AlN2Ti (I4_1/amd), P interstitial (P_{i}), another low-energy site, P kicks out an N and takes its site, P next to 3 Al, 3 Ti and 2 N, host N displaced off lattice sites, 0.08 Å from the nearest ideal N site / RPBE on rescaled r2SCAN geometries (remark: not checked against measurements; the small cell strains the interstitial, raising its energy) / ΔE above the r2SCAN lowest-energy site, where P has 3 Al, 3 Ti and 2 N neighbors and host N is displaced off its lattice sites, excluding ZPE 0.13 eV
IrSi (Pnma), interstitial I, another low site, I takes a site of Si and pushes that atom out, I next to 6 Ir and 3 Si, host Si displaced off the lattice sites, 0.13 Å from the nearest ideal Si site / r2SCAN+rVV10 on rescaled r2SCAN geometries (remark: not checked against measurements; the lowest interstitial has a host atom off its site, which may take a high barrier to reach; the small cell strains the interstitial, raising its energy) / energy relative to the most stable r2SCAN site (I with 6 Ir and 3 Si neighbors, host Si displaced off the lattice sites) excluding zero-point energy 0.11 eV
CTi (Fm-3m), Cl interstitial (Cl_{i}), competing low-energy geometry, Cl_C plus the kicked-out C in an off-lattice position, Cl coordination: 6 Ti + 5 C, d(Cl–nearest ideal C site) = 0.05 Å / RPBE on rescaled r2SCAN geometries (remark: not checked against measurements; the lowest interstitial has a host atom off its site, which may take a high barrier to reach) / energy relative to the most stable r2SCAN site (Cl with 6 Ti and 4 C neighbors, host C displaced off the lattice sites) excluding zero-point energy 0.04 eV
Si2Ti (Fddd), S interstitial (S_{i}), competing low-energy geometry, S_Si plus the kicked-out Si in an off-lattice position, S coordination: 5 Ti + 7 Si, d(S–nearest ideal Si site) = 0.06 Å / RPBE on rescaled r2SCAN geometries (remark: not checked against measurements; the lowest interstitial has a host atom off its site, which may take a high barrier to reach) / energy relative to the most stable r2SCAN site (S with 5 Ti and 4 Si neighbors, host Si displaced off the lattice sites) excluding zero-point energy 0.08 eV
NTa2 (P-31m), Ar interstitial (Ar_{i}), alternative low-energy configuration, Ar coordinated to 6 Ta and 8 N, 2.16 Å from the closest Ta site of the defect-free lattice / r2SCAN+rVV10 on rescaled r2SCAN geometries (remark: not checked against measurements; the lowest interstitial has a host atom off its site, which may take a high barrier to reach) / energy above the r2SCAN most stable configuration, Ar neighboured by 6 Ta and 6 N with host Ta shifted from its lattice positions, ZPE not included 0.20 eV
Ta (P4_2/mnm), He interstitial (He_{i}), additional low-lying site, He in 4-fold Ta coordination, offset by 1.88 Å from the nearest unrelaxed Ta position / r²SCAN (remark: not checked against measurements) / relative energy E_rel with respect to the site most favoured by r2SCAN (He with 4 neighbouring Ta, no zero-point correction) 0.26 eV